Computed values

With r²SCAN, we obtain for P on Si's site next to P on Si's site in HfSiO4 in I41/amd (charge 0, atom: P with 3 O at 1.57 to 1.59 Å and 1 Si at 2.31 Å, part of the defect) a Bader charge of P (ground state) of 2.30 e. Calculations on the reaction Al* + 3 F* + 2 Hacnac(g) → Al vacancy + AlF(acnac)2(g) + 2 HF(g) (acnac = 4-iminopent-2-en-2-olate) at a top Al atom (originally bonded to 3 F and 3 O) on fluorinated alpha-Al₂O₃(0001), 10.2 F/nm² (on a reconstructed surface, cell area 1.37 nm²) with HSE06-D3(BJ)//r2SCAN+rVV10 (remark: r2SCAN+rVV10 missed its lab check on which materials etch; the surface has many rebuilt forms, and lower ones may exist) yield an overall reaction energy per atom removed of 3.65 eV. With r2SCAN with semicore states, we obtain for an O atom (bonded to 4 In at 2.13 to 2.40 Å) in amorphous indium zinc oxide with an atomic In:Zn ratio of 2:1 (pristine structure from quench run 7) (remark: such values missed their lab check; a learned potential made the glass) a quadrupole coupling C_Q of ¹⁷O of 2.10 MHz. With optB88-vdW//rev-vdW-DF2, we obtain for SiF₃CH₃(ads) on CoSi₂(110) with Co/Si termination (remark: the same calculation in rev-vdW-DF2 missed its lab check on binding energies) a harmonic free energy of adsorption at 10 Pa (200 °C) of 0.75 eV, a harmonic free energy of adsorption at 10 Pa (300 °C) of 0.97 eV and a harmonic free energy of adsorption at 10 Pa (400 °C) of 1.19 eV. With r²SCAN, we obtain for cation–anion co-doped tetragonal HfO₂ (P42/nmc) with Sc on 6.25% of cation sites and H on 3.12% of anion sites (zero stress, one Hf₃₀Sc₂O₆₂H₂ special quasirandom structure (SQS)) (remark: not checked against measurements) a shortest edge of the pseudocubic cell of 5.058 Å, a middle edge of the pseudocubic cell of 5.062 Å and a longest edge of the pseudocubic cell of 5.193 Å. Calculations on an O atom (bonded to 1 Ga and 2 Zn at 1.82 to 1.99 Å) (the lower in coupling of 2 such) in amorphous indium gallium zinc oxide with an atomic ratio of In:Ga:Zn = 1:3:2 (pristine structure from quench run 6) with LAK on r2SCAN geometries (remark: such values missed their lab check; a learned potential made the glass) yield a quadrupole coupling C_Q of ¹⁷O of 3.86 MHz. With r²SCAN, we obtain for an O atom (bonded to 2 In, 1 Ga and 1 Zn; to 2 In and 2 Ga without the defect; 3.62 Å from the defect) at an O vacancy (charge 0; the missing O was bonded to 1 In, 1 Ga and 1 Zn; nearest metals Ga at 1.7 Å, Zn at 1.7 Å, In at 2.9 Å, Ga at 3.1 Å and Ga at 3.2 Å) in amorphous In-Ga-Zn oxide (In:Ga:Zn = 1:2:1) (remark: not checked against measurements; a learned potential made the glass; includes a lasting rearrangement of the glass; with the core hole its sign may differ) an initial-state O 1s binding-energy shift (relative to its element's mean in the defect-free film) of 0.02 eV and an initial-state O 1s binding-energy shift (relative to the same atom without the defect) of -0.18 eV. Calculations on the wet chemical oxidation of the Al-N bond in AlN (cluster model Al(OH)₂(H₂O)-NH₂) by aqueous H₂O₂ (stepwise oxidative pathway, 1 M etchant, 3 added explicit waters) with r2SCAN-D4/SMD//B3LYP-D4 (remark: this method missed its lab check; the metal has fewer neighbors than in many solids, so may react far more easily than its film; the metal may hold too few waters; ωB97M-V's barriers on metals are below measured ones) yield a Gibbs energy barrier at 25 °C (largest rise from the reactants or any minimum reached first) of 101.2 kJ/mol and a log10 of the Eyring rate per bond in s⁻¹ (25 °C, 1 mol/L of etchant) of -4.9. Calculations on solid Y(bipy)(hfac)3 (molecular crystal, SG P21/c, 8 f.u./primitive cell, hypothetical packing from the Dy analog, disordered structure modeled as ordered) with rev-vdW-DF2 yield a density of 1.926 g/cm³ and a lattice constant along the unique axis of 18.723 Å. With r²SCAN, we obtain for an In atom (with a share of the trapped electrons; neighbours O at 2.10, 2.20, 2.33 and 2.42 Å; nearest metal In at 2.78 Å; 1.88 Å from the defect) at an O vacancy (charge 0; the missing O was bonded to 3 In and 1 Ga; nearest metals In at 1.9 Å, In at 2.1 Å, In at 2.3 Å, Ga at 2.9 Å and Zn at 3.3 Å) in amorphous indium gallium zinc oxide with an atomic ratio of In:Ga:Zn = 3:1:2 (remark: such values missed their lab check, which had only other elements; a learned potential made the glass) a quadrupole coupling C_Q of ¹¹⁵In of -363 MHz and a field-gradient asymmetry η of 0.32. With HSE06, we obtain for a Li–Li defect pair (Li_Ga–Liᵢ) in GaN (charge 0, spin 1/2, about Cs symmetry, nucleus: Ga with 4 N at 1.94 to 1.95 Å, 4.37 Å from the atom with the most spin, mean of 2 alike) a quadrupole coupling eQVzz/h of ⁶⁹Ga of 4.06 MHz, a field-gradient asymmetry η of 0.32, a net spin on the atom (in its Voronoi cell) of 0.001 electrons and a net d spin on the atom (in its PAW sphere) of 0.001 electrons. With transition-state theory on r2SCAN+rVV10, we obtain for the reaction Si-O + H2O → Si-OH + H-O of one molecule with one Si-O bond in amorphous TiSi2O6 (at one 1.61 Å bond picked for a low transition state, with the attacked Si bonded to 4 O, and the leaving O to 1 Si and 2 Ti at angles of 111° and 138° to the bond) (remark: not checked against measurements; a learned potential made the glass; other bonds change too; the search is unsure in glasses with a metal; the attacked bond doesn't fully break; counted from a lower form of the glass; no tunnelling or back reaction) a log10 of the rate per bond in s⁻¹ (in equilibrium with the gas at 1 bar, 400 °C) of 5.7 and a log10 of the rate per bond in s⁻¹ (in equilibrium with the gas at 1 bar, 900 °C) of 5.7. Calculations on the aqueous [TiCl(OH)(H₂O)₄]²⁺/⁺ couple with ωB97M-V/SMD//B3LYP-D4 with no outer waters and a literature proton hydration energy (remark: this method missed its lab check; the method's mean absolute error on like measurements is 0.49 V) yield a standard reduction potential vs SHE of 1.06 V. With LDA on r2SCAN+rVV10 geometries, we obtain for a free-standing (001) film of 6 cation layers cut from antipolar orthorhombic (Pbca) HfO2 (indexed on a 10.0 × 5.2 × 5.0 Å cell, bare, doped with 2 Al for Hf and 1 O vacancy per 52 Å² cell, dopants in the second cation layer) (remark: not checked against measurements; includes a move of the O vacancy to the surface) a solution energy (taking up corundum and giving off monoclinic HfO2) of 0.661 eV per Al and a change on doping in the vacuum-level step (face near the dopants minus far face) of 0.97 eV. Calculations on the aqueous cleavage of the Si-O bond of SiF3-OTi(OH)3 (a cluster model of a silicate of Ti) by water (helped by H3PO4) (3 further explicit waters, etchant at 1 mol/L, associative path) with LC-ωPBE-D3(BJ)/SMD//B3LYP-D4 (remark: this method missed its lab check; the change with temperature is unreliable; the metal has fewer neighbors than in many solids, so may react far more easily than its film; the metal may hold too few waters; forms with a further bridge, which can be much lower, were left out) yield a log10 of the Eyring rate per bond in s⁻¹ (80 °C, 1 mol/L of etchant) of 5.1 and a log10 of the Eyring rate per bond in s⁻¹ (160 °C, 1 mol/L of etchant) of 4.8. With r²SCAN, we obtain for N diffusion in the Ru bulk (remark: this method missed its lab check) a migration barrier of the interstitial N of 1.01 eV. Calculations on a Rh-for-Si substitution (Rh_Si) in 3C-SiC in F4̄3m (spin magnetic moments of 0 and 1 μB in charge states +1 and 0, respectively) with HSE06 (remark: such energies were too low in their lab check) yield a vertical emission energy if radiative (electron capture at charge +1) of 0.23 eV, a vertical photoionization energy (electron release from charge 0) of 0.85 eV, a vertical emission energy if radiative (hole capture at charge 0) of 1.37 eV and a vertical photoionization energy (hole release from charge +1) of 1.99 eV. With DD-r2SCAN, we obtain for an Au–Bi defect pair (Au_Si–Bi_Si) in Si (spin magnetic moments of 0 and 1 μB in charge states 0 and -1, respectively) (remark: the spin is unsure; such barriers missed their lab check, and real ones can be far lower) a classical capture barrier from the configuration-coordinate curves (electron capture at charge 0) of 0.39 eV, a Marcus capture barrier (electron capture at charge 0) of 0.31 eV and a Marcus capture barrier (hole capture at charge -1) of 0.84 eV. Calculations on a bilayer of GaSe-type Ga2SSe (Se-Ga-Ga-S from the bottom) on PtSe2 in AbC BaaB stacking (sites labeled bottom to top, uppercase for anions and lowercase for cations, strained to the same lattice parameter) with rev-vdW-DF2 (remark: not checked against measurements; sensitive to the choice of valence shells) yield an energy relative to AbC AccA stacking of -2.76 meV per unit cell and an interlayer spacing between the facing atomic planes of 3.086 Å. Calculations on a Zn atom (with a share of the trapped electrons; neighbours O at 1.90, 1.97 and 2.03 Å; nearest metal Ga at 2.46 Å; 1.51 Å from the defect) at an O vacancy (charge 0; the missing O was bonded to 2 Ga and 1 Zn; nearest metals Zn at 1.5 Å, Ga at 1.6 Å, Ga at 1.8 Å, Ga at 3.1 Å and Ga at 3.3 Å) in amorphous gallium zinc oxide with an atomic Ga:Zn ratio of 2:1 with r²SCAN (remark: a learned potential made the glass) yield a gain of s electrons in the atom's sphere (relative to the same atom without the defect) of 0.06. Calculations on F_1 on Mo(211) with transition-state theory on RPBE with r2SCAN+rVV10's prefactor (remark: the same calculation in r2SCAN+rVV10 missed its lab check on barriers) yield a rate per path of hopping in the second easiest direction (25 °C) of 1.2e-06 s⁻¹, a rate per path of hopping in the second easiest direction (100 °C) of 0.0075 s⁻¹, a rate per path of hopping in the second easiest direction (250 °C) of 150 s⁻¹ and a rate per path of hopping in the second easiest direction (400 °C) of 38000 s⁻¹. Calculations on the reaction Si-N + H2 → Si-H + H-N of one molecule with one Si-N bond in amorphous SiCN:H with a hydrogen content of 21 at.% (simulation cell Si₄₆N₃₂C₂₆H₂₈) (single representative site, d(Si–N) = 1.81 Å, attacked Si coordination: 3 N + 1 C, leaving N coordination: 3 Si, ∠Si–N–Si = 113° and 121° to the breaking bond) with r2SCAN+rVV10 (remark: barely checked against measurements; the glass is a bond-switching model; other bonds change too; this glass's gap and easiest reactions may be those of defects; probably about 0.2 eV too low, to judge by coupled cluster on molecules) yield a transition-state energy (relative to the free gas and the empty glass) of 2.47 eV and an activation barrier (from the molecule's lowest state beside the bond) of 1.90 eV. With r2SCAN+rVV10, we obtain for a free-standing (110) film of 6 cation layers cut from rutile (P42/mnm) SnO2 (2×1 cell, bare, doped with 1 Zn for Sn and 1 O vacancy per 43 Å² cell, dopants in the second cation layer) (remark: not checked against measurements) a mean change on doping in the bond vectors of cation layer 1 (counted from the face near the dopants) of 0.13 Å, a mean change on doping in the bond vectors of cation layer 2 (counted from the face near the dopants) of 0.46 Å, a mean change on doping in the bond vectors of cation layer 3 (counted from the face near the dopants) of 0.05 Å, a mean change on doping in the bond vectors of cation layer 4 (counted from the face near the dopants) of 0.02 Å, a mean change on doping in the bond vectors of cation layer 5 (counted from the face near the dopants) of 0.01 Å and a mean change on doping in the bond vectors of cation layer 6 (counted from the face near the dopants) of 0.01 Å. With transition-state theory on PBEsol with r2SCAN+rVV10's prefactor, we obtain for a lone Ag adatom at a step of Ir(100) whose edge runs along a close-packed row (remark: the same calculation in r2SCAN+rVV10 missed its lab check on barriers) a rate per path of hopping on the terrace (25 °C) of 2500 s⁻¹, a rate per path of hopping on the terrace (100 °C) of 160000 s⁻¹, a rate per path of hopping on the terrace (250 °C) of 1.8e+07 s⁻¹ and a rate per path of hopping on the terrace (400 °C) of 2.4e+08 s⁻¹. Calculations on an O atom (bonded to 3 Ga; 3.17 Å from the defect) at an O vacancy with one H 3.9 Å away (charge -1; as H on metal; the missing O was bonded to 2 Ga and 2 Zn; the metals nearest to the vacant site are Ga at 1.4 Å, Ga at 1.7 Å, Ga at 2.1 Å, Ga at 3.0 Å and Ga at 3.6 Å) in amorphous gallium zinc oxide with an atomic Ga:Zn ratio of 5:1 with HSE06 on r2SCAN geometries (remark: such values missed their lab check; a learned potential made the glass; metals trap two of the electrons) yield a quadrupole coupling C_Q of ¹⁷O of 5.78 MHz. With ωB97M-V/SMD//B3LYP-D4 with no outer waters, we obtain for [Cr(C₆H₅O₂)(H₂O)₄]²⁺ in aqueous solution (octahedral, quartet, ligand bound by 1 phenolic O and 1 phenolic OH, protonated at coordinated phenolic O; ligand, in any protonation state: catecholate) a Wiberg bond order from Cr to the ligand's phenolic O of 0.62, a Wiberg bond order from Cr to the ligand's phenolic OH of 0.32, a lowest Wiberg bond order from Cr to water of 0.28 and a highest Wiberg bond order from Cr to water of 0.35. With transition-state theory with Eckart tunneling on r2SCAN-D4//ωB97X-D3(BJ), we obtain for Ir(Me-amd)(CO)₂ + NH₂ → Ir(CH₃NC(CH₂)NCH₃)(CO)₂ + NH₃ in the gas phase (Me-amd: N,N'-dimethylacetamidinate) (remark: not checked against measurements) a log10 of the rate constant in cm³ molecule⁻¹ s⁻¹ (100 °C, high-pressure limit) of -13.9, a log10 of the rate constant in cm³ molecule⁻¹ s⁻¹ (200 °C, high-pressure limit) of -13.8, a log10 of the rate constant in cm³ molecule⁻¹ s⁻¹ (300 °C, high-pressure limit) of -13.6 and a log10 of the rate constant in cm³ molecule⁻¹ s⁻¹ (400 °C, high-pressure limit) of -13.5. Calculations on the etch step (*Ge)SiI3 → *GeI + SiI2(g) (SiI2 leaving) on Ge(111), with one H on each top Ge atom (1.25 nm² cell) with r2SCAN+rVV10 yield a length of the new Ge-I bond in the product of 2.57 Å. Calculations on a near-interface Si dangling bond with three C back-bonds at SiO₂/4H-SiC(11̄00) (0.2 Å into the 4H-SiC from interface 1, total charge 0, reaction: Si• + H2O → Si-OH + H) with RPBE (remark: one path at one site in one model; not checked against measurements) yield an energy of the initial state relative to the neutral dangling bond alone and H2O in the gas of 0.06 eV and an energy of the transition state relative to the neutral dangling bond alone and H2O in the gas of 1.31 eV. Calculations on the ligand transfer F* + PCl3 → Cl* + PFCl2, which hands Cl to a top Li atom (originally bonded to 5 F) on LiF surface with (100) orientation (1.18 nm² surface cell) with ωB97M-V//r2SCAN+rVV10 (remark: not checked against measurements; the product has a lower form) yield a reaction energy (from the separated reactants to the separated products) of 1.57 eV. With PBEsol on r2SCAN geometries, we obtain for Be diffusing by the vacancy mechanism in hexagonal Pd₂Si in P6̄2m (substitutional on the Pd site, paired with V_Pd) (remark: not checked against measurements) a solute-vacancy binding energy (positive if they attract) of 0.09 eV. Calculations on B_i near the a-HfO₂/a-InGaZn₄O₇ interface (1.3 Å into the amorphous InGaZn4O7 from interface 2, bonded to 4 O at charge +3) with TASK (remark: one site in one model; shallow levels aren't counted; includes a wider rearrangement of the stack) yield a stable charge across the gap of amorphous InGaZn4O7 of 3 e.